Computed values

When the reaction Al(C2H5)* → Al* + C2H5* on Al-terminated Al3Ti(110) is calculated with harmonic transition-state theory on rev-vdW-DF2 (remark: this method missed its lab check on barriers), the log10 of the forward rate coefficient in s⁻¹ at 200 °C is 1.4, the log10 of the forward rate coefficient in s⁻¹ at 300 °C is 3.3, the log10 of the forward rate coefficient in s⁻¹ at 400 °C is 4.7 and the log10 of the reverse rate coefficient in s⁻¹ per surface site at 300 °C, for unit coverages of the reacting species is 7.6.

We ran r2SCAN+rVV10 on a single Cu adatom on Cu(100) with Co in a quarter of its top layer (remark: this method missed its lab check on metal adatoms; the added element's arrangement is assumed) and found that its adatom adsorption energy, E_ads = E(slab+atom) − E(slab) − E(atom) is -3.447 eV.

When a Zn atom (bonded to 6 O; to 5 O without the defect; 3.64 Å from the defect) at an O vacancy (charge +2; the missing O was bonded to 2 In, 1 Ga and 1 Zn; nearest metals Ga at 2.0 Å, In at 2.1 Å, In at 2.5 Å, Zn at 2.6 Å and Zn at 3.2 Å) in amorphous InGaZnO_x (In/Ga/Zn molar ratio 4/2/3) is calculated with r²SCAN (remark: such values missed their lab check; a learned potential made the glass; the sign means little, as η is near 1), the C_Q (e²qQ/h) of ⁶⁷Zn is -10.6 MHz and the η (EFG) is 0.94.

When an O atom (of a hydroxyl; neighbours In at 2.18 Å (which has 6 O), In at 2.21 Å (5 O), In at 2.24 Å (6 O); H at 0.988 Å; 0.99 Å from the defect) at interstitial H (charge +1; as a hydroxyl; nearest metals In at 2.5 Å, In at 2.6 Å, In at 2.8 Å, In at 2.9 Å and In at 2.9 Å) in amorphous In-Ga mixed oxide with a molar In-to-Ga ratio of 3:1 is calculated with HSE06 ΔSCF on r2SCAN geometries (remark: a learned potential made the glass; without the cell's charged background, about 0.2 eV higher per unit of positive charge), the O 1s core-level binding energy shift relative to the O average in the defect-free film is 1.77 eV.

When the gas-phase dissociative electron attachment e⁻ + GeBrI → GeI + Br⁻ is calculated with ωB97M-V//ωB97X-D3(BJ) (remark: not checked against measurements), the thermochemical threshold at 0 K is 0.04 eV.

When an O atom (in OH; bonded to H, and to Ga and In of the surface) of reacted H2O (split into OH (on Ga and In) and H (on O)) on clean amorphous InGaZnO4 (coverage 0.86 × 10¹⁴ cm⁻²) is calculated with r2SCAN+rVV10 (remark: one small patch, and a learned potential made the glass; other products may be lower), the O-H bond distance is 0.97 Å, the d(O–Ga_surf) is 1.92 Å, the d(O–In_surf) is 2.14 Å and the height z (z = 0 at the top heavy atom of the adsorbate-free surface) is -0.2 Å.

We ran r2SCAN-D4//PBE0-D3(BJ) on the gas-phase reaction GaMe2(NiPr2) → GaHMe2 + iPrN=CMe2 (remark: not checked against measurements) and found that its ΔH‡_298K for a single step is 118.1 kJ mol⁻¹.

When the etch step *Al + *OH + HBr(g) → *Al-Br + H2O(g) (HBr turning OH into H2O) on amorphous Al2O3 (7.2 OH/nm²) (surface area of 1.11 nm² per cell) is calculated with ωB97M-V//r2SCAN+rVV10 (remark: not checked against measurements; a higher saddle may lie on the way; a lower path may exist; one patch of a glass that a learned potential made; other bonds change too; the saddle covers only a later part of the step; the surface is metastable, as it has a lower form), the activation energy from the initial state is 0.02 eV and the ΔETS (relative to the separated reactants) is -0.61 eV.

When Al-site Sb at the (111) ISF in Al [Fm-3m] is calculated with r2SCAN (VASP) (remark: not checked against measurements), the E_seg at the site nearest the fault plane, negative for binding is -0.116 eV.

We ran r²SCAN on the point defect Sb_i in C [Fd-3m] (most stable configuration on the diffusion path) (remark: a rival form or path lies close; this method missed its lab check) and found that its minimum principal component of the elastic dipole tensor for q = 0 (positive = expansive) is 62.4 eV, its P2 (q = 0), elastic dipole tensor eigenvalue with P1 ≤ P2 ≤ P3 (positive for expansion) is 66.1 eV and its largest eigenvalue of the defect force-dipole tensor at charge 0 (positive when the defect expands the lattice) is 114.3 eV.

When a V_Ga-Mg_Ga pair in GaN (charge -1, spin 3/2, about C1 symmetry, nucleus: Mg with 4 N at 2.01 to 2.06 Å, part of the defect, 2.01 Å from the atom with the most spin) is calculated with r2SCAN on HSE06 geometries, the ²⁵Mg nuclear quadrupole coupling constant is 4.69 MHz and the ∫(ρ↑ − ρ↓) dV over the atom's Voronoi cell is 0.001 electrons.

We ran transition-state theory on HSE06-D3(BJ)//r2SCAN+rVV10 on the reaction O-H* + RuO4 → O-RuO3(OH)* at a full inhibitor layer of octylphosphonic acid (bound by OctPO3H2 + OH* → PC8H18O3* + H2O; 4.1 per nm²), less one molecule per cell, on OH-terminated amorphous SiO2 (4.1 OH nm⁻²) (lateral cell area 1.45 nm², under 10 Pa of gas) (remark: not checked against measurements; an unconfirmed saddle; one patch of a glass that a learned potential made; the reference layer relaxed to a lower form; the slab has a lower form; with estimated vibrations) and found that its log10 k_fwd (k_fwd in s⁻¹, adsorbed reactant) at 250 °C is -3.3.

We ran LDA on Ce-doped polar orthorhombic (Pca2_1) ZrO2 with Ce on 6.25% of cation sites, the dopants filling adjacent cation planes normal to the polar phase's c axis in turn (stress-free conditions, Zr30Ce2O64 computational cell, concerted polarization reversal of the whole cell via the tetragonal state) (remark: not checked against measurements) and found that its activation barrier for ferroelectric switching is 23.7 meV per formula unit, its ΔE(reversed − initial), same dopant site occupancy is 0.0 meV per formula unit and its Ps along c (ΔP/2) is 53.0 μC/cm2.

We ran rev-vdW-DF2//r2SCAN+rVV10 on the reaction GeH3C4H9(g) → GeH2C4H9* + H* (dissociative adsorption) at two bonded surface atoms (bare Si and bare Si) on otherwise H-covered Si(110) (1.25 nm² cell) (remark: not checked against measurements) and found that its adsorption energy before reaction (negative if bound) is -0.65 eV and its reaction energy relative to the separated reactants, product at the best site found is -2.47 eV.

We ran ωB97M-V//ωB97X-D3(BJ) on the process WOCl3(g) + e⁻ → WCl3(g) + O⁺(g) + 2e⁻ (remark: not checked against measurements) and found that its thermochemical threshold at 0 K is 20.65 eV.

When BO* dissociation to B* and O* on the Mo(110) surface is calculated with harmonic transition-state theory on r2SCAN+rVV10//rev-vdW-DF2 (remark: the same calculation in rev-vdW-DF2 missed its lab check on barriers), the log10 of the forward rate coefficient in s⁻¹ at 200 °C is 1.8, the log10 of the forward rate coefficient in s⁻¹ at 300 °C is 3.7, the log10 of the forward rate coefficient in s⁻¹ at 400 °C is 5.1 and the log10 of the reverse rate coefficient in s⁻¹ per surface site at 300 °C, for unit coverages of the reacting species is 0.9.

We ran harmonic transition-state theory on rev-vdW-DF2 on the reaction Al(iPr-amd)I* → AlI* + iPr-amd* on Al/Ni-terminated NiAl(110) (iPr-amd: N,N'-diisopropylacetamidinate) (remark: this method missed its lab check on barriers; the saddle has no imaginary mode on a rigid slab; the barrier may be far too high, as the path may not begin at the reactant's lowest pose; DFT didn't follow the whole path) and found that its log10 of the reverse rate coefficient in s⁻¹ per surface site at 300 °C, for unit coverages of the reacting species is 9.3.

We ran HISS on an interstitial H2 in amorphous InGaZnO_x (In:Ga:Zn = 3:2:1) (relative to H2 in the gas phase, Fermi level at the CBM, averaged over positions next to voids) (remark: a learned potential made the glass; not checked against measurements) and found that its formation energy of intact H2 in charge state 0 is 0.22 eV.

When an O vacancy near the interface of amorphous SiO2 on amorphous InGaZnO4 (model 2) (5.4 Å into the amorphous SiO2 from interface 1, total charge +1, reaction: Si-H-Si → Si-Si + H on a nearby anion) is calculated with r²SCAN (remark: one path at one site in one model; not checked against measurements), the forward energy barrier is 2.18 eV.

We ran RPBE ΔSCF on r2SCAN+rVV10 geometries on a C atom (in C10H10Ru; bonded to H and 2 C, and to Si of the surface) of reacted RuCp2 (rearranged) on clean NiSi(010) (Pnma setting, b the shortest axis) (coverage 0.89 × 10¹⁴ cm⁻²) (remark: not checked against measurements; the thin slab distorts; the surface is metastable, as it has a lower form; other products may be lower) and found that its work-function-corrected C 1s BE shift (adsorbate-free surface Φ added) relative to C bonded to H, 2 C and Ru in gas-phase Ru(C5H5)2 is -1.01 eV.

When the reaction of TaCl5 with HI to form TaCl4I and HCl in the gas phase is calculated with ωB97M-V//ωB97X-D3(BJ) (remark: this method missed its lab check on transition metals' reaction enthalpies), the ΔH_rxn at 298 K is 17.1 kJ mol⁻¹, the reaction free energy ΔG at 100 °C and 1 bar is 14.8 kJ mol⁻¹, the reaction free energy ΔG at 200 °C and 1 bar is 14.4 kJ mol⁻¹, the reaction free energy ΔG at 300 °C and 1 bar is 14.0 kJ mol⁻¹ and the reaction free energy ΔG at 400 °C and 1 bar is 13.6 kJ mol⁻¹.

When the (0001) intrinsic stacking fault with ...ABABCBCB... stacking in Ru [P6_3/mmc] (εzz = −3% (z ∥ plane normal), enthalpy at the corresponding fixed σzz) is calculated with LDA on r2SCAN geometries (remark: not checked against measurements), the fault energy per unit area is 448 mJ/m².

When a Ga atom (neighbours O at 1.80, 1.83, 1.88 and 1.89 Å; nearest metal Ga at 3.07 Å; 4.41 Å from the defect) at an O vacancy holding one H (charge 0; as H on metal; the missing O was bonded to 3 Ga; nearest metals Ga at 1.6 Å, Ga at 1.7 Å, Ga at 1.9 Å, Zn at 3.2 Å and Ga at 3.3 Å) in amorphous Ga-Zn mixed oxide with a molar Ga-to-Zn ratio of 5:1 is calculated with HSE06 on r2SCAN geometries (remark: not checked against measurements; a learned potential made the glass; this method's Ga and In couplings were 30 to 70% too small in two measured radicals; the isotropic part lacks core polarization; this form is never the stable one in HSE06), the ⁶⁹Ga isotropic hyperfine coupling constant is 185 MHz, the smallest-magnitude principal component of the ⁶⁹Ga HFC tensor is 177 MHz, the principal ⁶⁹Ga HFCC (middle in magnitude) is 177 MHz and the largest-magnitude ⁶⁹Ga A-tensor principal component is 201 MHz.

We ran harmonic transition-state theory on optB88-vdW//rev-vdW-DF2 on the reaction Ir(CH3C(O)CC(CH3)O)(acac)2* → Ir(acac)2* + CH3C(O)CC(CH3)O* on Ir(211) (acac: acetylacetonate) (remark: the same calculation in rev-vdW-DF2 missed its lab check on barriers; the barrier may be too low, as DFT didn't follow the whole path) and found that its log10 of the forward rate coefficient in s⁻¹ at 200 °C is 9.0, its log10 of the forward rate coefficient in s⁻¹ at 300 °C is 9.7, its log10 of the forward rate coefficient in s⁻¹ at 400 °C is 10.2 and its log10 of the reverse rate coefficient in s⁻¹ per surface site at 300 °C, for unit coverages of the reacting species is -8.3.

We ran CCSD(T)//ωB97X-D3(BJ) on the gas-phase dissociative ionization e⁻ + HfOF → HfO + F⁺ + 2 e⁻ (remark: not checked against measurements) and found that its thermochemical threshold at 0 K is 23.03 eV.

We ran rev-vdW-DF2 on Al in place of one Ru atom in the top plane of the Al/Ru-terminated RuAl(110) surface (remark: this method missed its lab check on pure metals) and found that its energy to replace one ruthenium atom with aluminum using the elemental solids as reservoirs is -0.99 eV and its segregation energy relative to the equivalent site 4.2 Å below the surface (negative if this site is favored) is -1.29 eV.

When an O atom (bonded to 3 Zn at 1.83 to 1.95 Å) in amorphous Ga-Zn mixed oxide with a molar Ga-to-Zn ratio of 1:5 (quenched structure 1, no defects) is calculated with r2SCAN with semicore states (remark: such values missed their lab check; a learned potential made the glass), the ¹⁷O NMR quadrupolar coupling parameter C_Q is 6.36 MHz.

When the gas-phase dissociation GaCl2(dmp) → GaCl2 + dmp (dmp: 3-dimethylaminopropyl) is calculated with r2SCAN-D4//ωB97X-D3(BJ) (remark: not checked against measurements), the ΔE_diss(0 K) is 3.90 eV.

When CSi [P6_3mc] (4H, (11-20)[0001] shear, all other stress components relaxed) is calculated with r²SCAN, the shear force per unit deformed area at 1.4% shear strain is 2.42 GPa, the shear force per unit deformed area at 3.5% shear strain is 6.04 GPa, the shear force per unit deformed area at 7% shear strain is 12.0 GPa, the shear force per unit deformed area at 10.5% shear strain is 17.8 GPa, the shear force per unit deformed area at 14% shear strain is 23.3 GPa and the shear force per unit deformed area at 17.5% shear strain is 28.4 GPa.

When polar orthorhombic (Pca21) HfO2 with Ti on 6.25% of the cation sites ((001)-oriented film at -2% epitaxial strain, biaxial, one Hf30Ti2O64 special quasirandom structure, uniform switching through the t-phase) is calculated with PBEsol (remark: not checked against measurements), the activation barrier for ferroelectric switching is 86.7 meV per formula unit, the ΔE(reversed − initial), same dopant site occupancy is 2.0 meV per formula unit and the Ps along c (ΔP/2) is 61.6 μC/cm2.

We ran r²SCAN on NTa [P-6m2] (WC structure, sheared on the (11-22) plane in the [11-2-3] direction, all other stresses zero) and found that its min. Ta-N distance at max. stress (neighbors defined at zero strain) is 2.15 Å and its longest Ta-N distance at maximum stress among pairs that are neighbours in the undeformed lattice is 2.40 Å.

We ran dielectric-dependent range-separated hybrid r2SCAN on Sn substituting for Se in free-standing monolayer 1T-SnSe2 (remark: such values missed their lab check) and found that its (2−/−) CTL above the VBM is 2.55 eV, its (2−/−) CTL below the CBM is -0.18 eV and its (-1/-2) charge transition level relative to the vacuum level is -4.50 eV.